First-principles data

* cubic perovskite lanthanum titanium trioxide, +2.4% isotropic strain within the (001) plane: optB88-vdW near-Fermi-level density of states (DOS, window half-width ≈ 0.2 eV) 0.453 states/eV per atom, average in-plane normal stress (+ tensile, − compressive) 7.590 GPa